{"formula": "Ga4NAs3", "sg": "Cm", "xc": "r²SCAN", "minimum first-shell coordination distance d_min of As [Å]": 2.367, "longest As bond length in the first coordination shell [Å]": 2.552}
{"formula": "InAuAs2", "sg": "C2/m", "xc": "r²SCAN", "minimum first-shell coordination distance d_min of As [Å]": 2.479, "longest As bond length in the first coordination shell [Å]": 2.538}
{"formula": "Sc4As2SbSe", "sg": "P2/m", "xc": "r²SCAN", "minimum first-shell coordination distance d_min of As [Å]": 2.717, "longest As bond length in the first coordination shell [Å]": 2.752}
{"formula": "InGa2Al3As6", "sg": "P3m1", "xc": "HSE", "remark": "doubtful: the cell may not be fully relaxed", "minimum first-shell coordination distance d_min of As [Å]": 2.446}
{"formula": "ordered GaP0.6As0.4", "sg": "C2", "xc": "HSE", "minimum first-shell coordination distance d_min of As [Å]": 2.445, "longest As bond length in the first coordination shell [Å]": 2.452}
{"formula": "ordered NbAs0.5P0.5", "sg": "Cm", "xc": "r²SCAN", "minimum first-shell coordination distance d_min of As [Å]": 2.590, "longest As bond length in the first coordination shell [Å]": 2.624}
{"formula": "GaB4AsSb4", "sg": "Cm", "xc": "r²SCAN", "minimum first-shell coordination distance d_min of As [Å]": 2.104, "longest As bond length in the first coordination shell [Å]": 2.210}
{"formula": "B2SbAs", "sg": "Cm", "xc": "HSE", "minimum first-shell coordination distance d_min of As [Å]": 2.033, "longest As bond length in the first coordination shell [Å]": 2.164}
{"formula": "AsCl5", "sg": "C2/m", "xc": "HSE06+D3", "minimum first-shell coordination distance d_min of As [Å]": 2.080, "longest As bond length in the first coordination shell [Å]": 2.260}
{"formula": "Ga2Al4N3As3", "sg": "Cm", "xc": "r²SCAN", "minimum first-shell coordination distance d_min of As [Å]": 2.306, "longest As bond length in the first coordination shell [Å]": 2.488}
{"formula": "Ga2PAs", "sg": "Cm", "xc": "r²SCAN", "minimum first-shell coordination distance d_min of As [Å]": 2.434, "longest As bond length in the first coordination shell [Å]": 2.452}